Simulation summary

hydrogen-terminated Si(001)-2×1 surface, reaction H* + H* → H2(g) (recombinative desorption) at facing atoms of two dimer rows (Ge-H and Ge-H), 2.36 nm² supercell
functional: r2SCAN+rVV10
remark: not checked against measurements; the path was followed in a higher electronic state
reaction energy, final state = products on the surface before desorption: 1.73 eV
product desorption energy: 0.04 eV

otherwise H-covered 4H-SiC(000-1), reaction C2H2(g) → C2H2* (addition to dangling bonds; one C atom bonds to the bare site) at a bare C atom, a neighbouring C bears H, 0.98 nm² cell
functional: transition-state theory on HSE06-D3(BJ)//r2SCAN+rVV10
remark: r2SCAN+rVV10 missed its lab check on barriers
log₁₀ of the rate of crossing the barrier from the gas, per free site, in s⁻¹, at p = 1 Torr and T = 1100 °C: 3.9
log₁₀ of the rate of crossing the barrier from the gas, per free site, in s⁻¹, at p = 1 Torr and T = 1350 °C: 4.0
log₁₀ of the rate of crossing the barrier from the gas, per free site, in s⁻¹, at p = 1 Torr and T = 1600 °C: 4.1

Ag–Ta pair (neutral atoms, isolated), most stable electronic state found, E = 0 for the dissociated atoms
functional: scalar-relativistic MP2
remark: not checked against measurements; lacks spin-orbit coupling, which matters here
interaction energy at a separation of 1.8 Å: 5.369 eV
interaction energy at a separation of 2 Å: 1.268 eV
interaction energy at a separation of 2.2 Å: -0.578 eV
interaction energy at a separation of 2.4 Å: -1.338 eV

CuAl<sub>2</sub> [I4/mcm], Br<sub>i</sub> diffusion, parallel to [001], where diffusion is fastest
functional: r2SCAN + harmonic transition-state theory
remark: not checked against measurements; the small cell strains the interstitial, raising its energy; the small cell strains the saddle, raising its energy; the whole cell distorts at a saddle, so it may depend much on the cell's size; one saddle of the network is mostly a move of host atoms, with an assumed prefactor; one hop wasn't confirmed by a DFT saddle, so a barrier may be higher; most of the impurity would be trapped at vacancies, so a measured diffusivity would be lower
log10 diffusivity (m²/s, T = 100 °C): -23.6
log10 diffusivity (m²/s, T = 400 °C): -15.7
log10 diffusivity (m²/s, T = 800 °C): -12.1
Arrhenius activation energy E<sub>a</sub> of diffusion at 400 °C: 1.31 eV
log10 of the diffusion pre-exponential factor D<sub>0</sub> (m²/s) at 400 °C: -5.9

layered hexagonal (held flat) AlN with Sc on 41.7% of the cation sites, clamped to the wurtzite phase's (0001) plane at +2% biaxial strain, one quasi-random Al28Sc20N48 cell
functional: LDA
remark: not checked against measurements
unit-cell edge length a: 3.368 Å
lattice constant c: 4.324 Å

F interstitial in amorphous In-Ga-Zn-O (In:Ga:Zn = 4:1:1), fluoride site in the -1 state, F bound to 2 In (2.20, 2.26 Å), E<sub>F</sub> at the CB edge, ref. ½F<sub>2</sub>
functional: HSE06 (relaxed in HSE06)
remark: a learned potential made the glass; not checked against measurements; one site in one model; includes a lasting rearrangement of the glass
E<sub>form</sub>, charge state -1: -2.87 eV

bare C54-TiSi<sub>2</sub>(001) slab, reaction Ru(tmm)(CO)3 → Ru(CO)3* + tmm* (Ru(tmm)(CO)3 = tricarbonyl(trimethylenemethane)ruthenium) at a full inhibitor layer of butanethiol (bound by BuSH → C4H9S* + H*; 5.1 per nm²), surface cell area 1.57 nm²
functional: r2SCAN+rVV10
remark: not checked against measurements; a surface atom is drawn up, over an unknown barrier; from a constrained structure, not a true saddle; its electronic state is in doubt; other bonds change too; the slab has a lower form
ΔE‡ relative to the separated reactants: 3.30 eV
activation barrier relative to the adsorbed state: 3.73 eV
change in transition-state energy due to the inhibitor (inhibited − uninhibited, most favorable site on each): 6.01 eV

clean (111) surface of copper, reaction Hf(NMe2)4 → C8H23HfN4* + H* (by C-H scission; Hf(NMe2)4 = tetrakis(dimethylamido)hafnium) at a full inhibitor layer of acetylacetone (enol) (bound by Hacac → C5H7O2* + ½ H2; 2.7 per nm²), less one molecule per cell,, surface cell area 1.48 nm²
functional: r2SCAN+rVV10
remark: not checked against measurements; the inhibitors move aside, over an unknown barrier
ΔE‡ relative to the separated reactants: -0.08 eV
activation barrier relative to the adsorbed state: 1.18 eV

wurtzite AlN with Mg on 8.33% of the cation sites and Zr on 8.33% of the cation sites, (0001) film at +3% biaxial strain, one quasi-random Al40Mg4Zr4N48 cell
functional: r2SCAN+rVV10
mean Z*<sub>⊥</sub>(N), perpendicular to c: -2.62 e
mean Z*<sub>33</sub> of N (3 ∥ c): -2.87 e

aqueous speciation reaction [SnCl(OH)<sub>3</sub>(H<sub>2</sub>O)<sub>2</sub>] + Cl⁻ + H⁺ = [SnCl<sub>2</sub>(OH)<sub>2</sub>(H<sub>2</sub>O)<sub>2</sub>] + H<sub>2</sub>O
functional: ωB97M-V/SMD//B3LYP-D4 with 12 explicit outer waters
remark: not checked against measurements, and ωB97M-V/SMD's mean absolute error on binding constants is 1.8 log units
log K at 25 °C: 0.6
standard molar Gibbs energy of reaction at 25 °C: -3.1 kJ/mol

hexagonal SiC (4H, P6₃mc) containing 3.8×10²⁰ Ga atoms/cm³ in place of 0.781% of the Si atoms, neutral dopants periodically arranged on hexagonal sites (4 C neighbors, symmetry 3m), undoped lattice constants from r2SCAN, SOC omitted
functional: TASK on r2SCAN geometries
remark: the same calculation in HSE06 missed its lab check; another form is close in energy, and other methods may prefer it; the mass is rough, as the band is strongly mixed
hole optical effective mass: 1.17 m_e
unscreened Drude plasma energy: 0.669 eV

H<sub>3</sub>PO<sub>4</sub>-mediated Si–O bond scission in the SiO<sub>2</sub> model cluster Si(OSiH<sub>3</sub>)<sub>2</sub>(OH)-OH in water, extra explicit waters: 3, etchant: 1 M, mechanism: associative
functional: ωB97M-V/C-PCM//B3LYP-D4
remark: this method missed its lab check; the change with temperature is unreliable
log10(k<sub>Eyring</sub>/s⁻¹) per bond at 80 °C with 1 mol/L etchant: 2.2
log10(k<sub>Eyring</sub>/s⁻¹) per bond at 160 °C with 1 mol/L etchant: 2.1

a-SiO<sub>2</sub> with a surface OH coverage of 4.1 per nm², reaction O-H* + MoO2Cl2 → O-MoO2Cl* + HCl at a full inhibitor layer of 2,2,6,6-tetramethyl-3,5-heptanedione (enol) (bound by Hthd + OH* → C11H19O2* + H2O; 1.4 per nm²), surface cell area 1.45 nm²
functional: rev-vdW-DF2//r2SCAN+rVV10
remark: not checked against measurements; one patch of a glass that a learned potential made; the reference layer relaxed to a lower form; the slab has a lower form
ΔE‡ relative to the separated reactants: 0.38 eV
activation barrier relative to the adsorbed state: 0.80 eV
ΔE<sub>r</sub> for forming the adsorbed products from the non-interacting reactants: 0.05 eV
ΔE<sub>r</sub> for non-interacting reactants going to non-interacting products: 0.28 eV

BaZnSi [P6<sub>3</sub>/mmc], r2SCAN-relaxed structure
functional: r2SCAN + SOC + Boltzmann transport with a constant mean free path
remark: the same calculation in r2SCAN missed its lab check; the mean Hall coefficient's sign depends on the scattering that is assumed; so anisotropic that a polycrystal's value can lie far from the mean
ordinary Hall effect (OHE) coefficient in a weak a-axis magnetic field at 295 K (negative for electrons): -22.9 ×10⁻¹⁰ m³/C
low-field ordinary Hall coeff. (295 K, B ∥ c, n-type negative): 9.45 ×10⁻¹⁰ m³/C
directional mean of the ordinary Hall coefficient for ω<sub>cτ</sub> ≪ 1 at 295 K (R<sub>H</sub> < 0 for electrons): -12.1 ×10⁻¹⁰ m³/C

the gas-phase dissociative ionization e⁻ + PCl2(NEt2) → PCl(NEt2)⁺ + Cl + 2 e⁻
functional: r2SCAN-D4//ωB97X-D3(BJ)
remark: not checked against measurements
thermodynamic threshold energy at 0 K: 9.92 eV

antipolar orthorhombic Pbca Hf<sub>0.5</sub>Zr<sub>0.5</sub>O<sub>2</sub> with a germanium cation fraction of 6.25%, epitaxially strained to the (001) plane of the polar phase at -2% biaxial strain, in its own lowest-energy orientation, single Hf<sub>15</sub>Zr<sub>15</sub>Ge<sub>2</sub>O<sub>64</sub> SQS
functional: PBEsol
remark: not checked against measurements
shortest pseudocubic lattice parameter: 4.914 Å
intermediate pseudocubic lattice constant: 5.094 Å
max(a<sub>pc</sub>, b<sub>pc</sub>, c<sub>pc</sub>): 5.162 Å

(0001) face of beta-Si<sub>3</sub>N<sub>4</sub> bearing 6.0 NH<sub>2</sub> and 6.0 NH species per square nanometre, surface N atom (bonded to H and Si, and to Zr of the adsorbate; accepting an H bond from N; 0.1 Å above the adsorbate-free surface's top heavy atom) beside the adsorbed product of the step N-H* + Zr(NMe2)4 → N-Zr(NMe2)3* + HNMe2, adsorbed at a surface density of 0.67 × 10¹⁴ per cm²
functional: PBEsol ΔSCF on r2SCAN+rVV10 geometries
remark: its lab check passed, but had no case like this; the product may have lower forms
E<sub>B</sub>(N 1s) (adsorbate-free surface E<sub>vac</sub> = 0, calibrated to one experimental line): 400.27 eV
N 1s relative binding energy (substrate line set to zero): -0.28 eV

bare (100) face of TiN, reaction Ru(EtCp)2 → C14H17Ru* + H* (by C-H scission, on the surface's metal atoms; Ru(EtCp)2 = bis(ethylcyclopentadienyl)ruthenium) at a full inhibitor layer of dichlorodimethylsilane (bound by SiMe2Cl2 → SiC2H6Cl* + Cl*; 1.7 per nm²), less one molecule per cell,, 1.78 nm² supercell, gas pressure 10 Pa
functional: transition-state theory on rev-vdW-DF2//r2SCAN+rVV10
remark: not checked against measurements; from a constrained structure, not a true saddle; its electronic state is in doubt; other bonds change too; with estimated vibrations
Arrhenius activation energy of the reaction from the adsorbed state at 250 °C: 0.99 eV
log10[k(250 °C)/s⁻¹] for the adsorbed precursor state reacting: 3.9
log10 of the reaction probability at 250 °C: -4.1

layered hexagonal (held flat) AlN with Yb on 16.7% of the cation sites, stress-free, one quasi-random Al40Yb8N48 cell
functional: HSE06 on r2SCAN+rVV10 geometries
remark: not checked against measurements
energy relative to the wurtzite phase: 213.2 meV per formula unit

[Mn(HO<sub>2</sub>)<sub>2</sub>(H<sub>2</sub>O<sub>2</sub>)(OH)(H<sub>2</sub>O)<sub>2</sub>](aq), octahedral, quintet, ligand bound by 2 O and 1 OH, protonated at O ×3 and coordinated O; ligand, in any protonation state: peroxide
functional: B3LYP-D4/C-PCM with 12 explicit outer waters
mean Mn–O_ligand bond distance: 1.911 Å
mean bond length from Mn to the ligand's OH: 2.520 Å
mean bond length ⟨Mn–OH⟩: 1.917 Å
average manganese–water bond length: 2.126 Å
number of solute–H···OH₂ hydrogen bonds to the outer waters: 7
H-bond count with outer waters (solute as acceptor): 8

β polymorph of Ga<sub>2</sub>O<sub>3</sub> (C2/m) with 9.5×10²⁰ tungsten atoms per cm³ in place of 2.5% of its gallium atoms, periodic supercell, dopant charge state q = 0, site next to 6 O, undoped r2SCAN cell parameters, SOC not included
functional: TASK on r2SCAN geometries
remark: not checked against measurements; one dopant per cell can't show mixed charge states
number of itinerant carriers in the host bands per dopant: 0.00

amorphous TiO2 with 4.1 OH per nm², reaction O-H* + MoO2Cl2 → O-MoO2Cl* + HCl at a full inhibitor layer of ethanol (bound by EtOH + OH* → C2H5O* + H2O; 4.1 per nm²), less one molecule per cell,, 1.46 nm² cell
functional: rev-vdW-DF2//r2SCAN+rVV10
remark: not checked against measurements; from a constrained structure, not a true saddle; one patch of a glass that a learned potential made; the products lie above the transition state
ΔE‡ relative to the separated reactants: -0.08 eV
change in transition-state energy due to the inhibitor (inhibited − uninhibited, most favorable site on each): 0.54 eV

monoclinic Hf<sub>0.5</sub>Zr<sub>0.5</sub>O<sub>2</sub>, space group P21/c, with Ge substituted on 25% of the cation sublattice, zero stress, one Hf<sub>12</sub>Zr<sub>12</sub>Ge<sub>8</sub>O<sub>64</sub> special quasirandom structure (SQS)
functional: LDA
remark: the monoclinic phase is strongly distorted
direction-averaged clamped-strain static permittivity: 20.2
minimum principal value of the static relative permittivity tensor at fixed strain: 15.9
intermediate principal static dielectric constant at constant strain: 19.7
largest principal static ε<sub>r</sub> at constant strain: 25.1

decomposition of chemisorbed or physisorbed AlHI<sub>2</sub> to surface-bound AlHI and I on Al/Rh-terminated RhAl(110)
functional: rev-vdW-DF2
r(Al···I) of the scissile bond in the transition structure: 3.98 Å
magnitude of the imaginary vibrational wavenumber at the saddle point, slab kept rigid: 4 cm-1
q<sub>ads</sub>(TS), net Bader charge: 0.36 e
ΔE<sub>ZPE</sub>‡ for the forward reaction: -0.01 eV

bare Ru(0001), F atom (bonded to Si, and to Ru of the surface) of intact adsorbed SiMe3F, coverage 0.99 per nm²
functional: RPBE ΔSCF on r2SCAN+rVV10 geometries
remark: not checked against measurements; at best metastable, as a reacted form is lower
core-level F 1s binding-energy shift (relative to F bonded to Si in gaseous SiMe3F, after adding the adsorbate-free surface's work function): -0.98 eV

bare (110) face of RuAl, C atom (bonded to 2 H and C, and to Ru of the surface) of intact adsorbed GaEt3, adsorbed at a surface density of 1.00 × 10¹⁴ per cm²
functional: r2SCAN ΔSCF on r2SCAN+rVV10 geometries
remark: its lab check passed, but had no case like this; partly dissociated, with a bond stretched by over 18%; at best metastable, as a reacted form is lower
binding energy E<sub>b</sub> of the carbon 1s level with respect to the Fermi energy after calibration to one experimental line: 283.79 eV

non-crystalline SrTiO<sub>3</sub>, reaction Sr-O + H2O → Sr-OH + H-O of one molecule with one Sr-O bond, at one 2.41 Å bond picked for a low product, with the attacked Sr bonded to 7 O, and the leaving O to 1 Ti and 3 Sr at angles of 98°, 112° and 116° to the bond
functional: PBE0-D3(BJ) on r2SCAN+rVV10 geometries
remark: barely checked against measurements; a learned potential made the glass; other bonds change too; probably about 0.2 eV too low, to judge by coupled cluster on molecules; the search is unsure in glasses with a metal; the attacked bond doesn't fully break
energy of the transition state with respect to the separated reactants (free molecule and glass): -0.64 eV
activation barrier ΔE‡ referenced to the molecule's most stable precursor state at the bond: 0.59 eV

otherwise chlorine-covered, 2×1-reconstructed (001) surface of silicon, reaction SiH3Cl(g) → SiH2Cl* + H* (dissociative adsorption) at the two atoms of one dimer (bare Si and bare Si), cell area 2.36 nm²
functional: transition-state theory on HSE06-D3(BJ)//r2SCAN+rVV10 with a ωB97M-V cluster correction
remark: r2SCAN+rVV10 missed its lab check on barriers
base-10 logarithm of the forward reaction rate (s⁻¹ per vacant site) for the gaseous reactant at 1 Torr and 400 °C: 4.3
base-10 logarithm of the forward reaction rate (s⁻¹ per vacant site) for the gaseous reactant at 1 Torr and 600 °C: 3.8
base-10 logarithm of the forward reaction rate (s⁻¹ per vacant site) for the gaseous reactant at 1 Torr and 800 °C: 3.5
base-10 logarithm of the forward reaction rate (s⁻¹ per vacant site) for the gaseous reactant at 1 Torr and 1000 °C: 3.4
base-10 log of the elementary-step rate constant, in s⁻¹, from the adsorbed initial state at 400 °C: 10.6
base-10 log of the elementary-step rate constant, in s⁻¹, from the adsorbed initial state at 600 °C: 11.0

PEt3 adsorbed on hydroxylated α-Al2O3(0001), with 15.3 bridging OH per nm², coverage 0.73 × 10¹⁴ cm⁻², molecular state
functional: rev-vdW-DF2//r2SCAN+rVV10
remark: not checked against measurements
ΔE<sub>ads</sub> (negative means binding): -0.70 eV

a-In–Ga–Zn–O with cation ratio In:Ga:Zn = 1:2:1, 12 O atoms (those within 4 Å of the defect) at interstitial H (charge -1; as H on metal; nearest metals Zn at 1.7 Å, Ga at 1.9 Å, Zn at 2.6 Å, Ga at 2.9 Å and In at 3.0 Å)
functional: r2SCAN
remark: not checked against measurements; a learned potential made the glass; usually not the lowest form at this charge; includes a lasting rearrangement of the glass; without the cell's charged background, about 0.2 eV higher per unit of positive charge
mean initial-state ΔE<sub>B</sub>(O 1s) relative to the same atoms with no defect: -0.15 eV

the gas-phase ligand exchange Rh(CH2CHCH2)3 + AlI3 → Rh(CH2CHCH2)2I + Al(CH2CHCH2)I2
functional: ωB97M-V//ωB97X-D3(BJ)
κ<sub>Eckart</sub> (highest TS, 100 °C): 1
κ<sub>Eckart</sub> (highest TS, 200 °C): 1
κ<sub>Eckart</sub> (highest TS, 300 °C): 1
κ<sub>Eckart</sub> (highest TS, 400 °C): 1

Sn_Ga-F complex near the a-Al<sub>2</sub>O<sub>3</sub>/a-InGaZnO<sub>4</sub> interface, 6.9 Å into the a-InGaZnO<sub>4</sub> from interface 1
functional: r2SCAN
remark: one site in one model; includes a wider rearrangement of the stack; not checked against measurements
energy required to remove the F atom to a free atom, with the Fermi level at the VBM of amorphous InGaZnO<sub>4</sub>: 2.33 eV
binding energy of F relative to a free F atom (positive if bound), Fermi level at midgap of amorphous InGaZnO<sub>4</sub>: 3.09 eV
dissociation energy for release of a free F atom, E<sub>F</sub> = E<sub>CBM</sub> of a-InGaZnO<sub>4</sub>: 3.84 eV